When LuNiPb (P63mc) (at 4 GPa) is calculated with PBEsol, the mean atomic volume is 19.1 A^3/atom.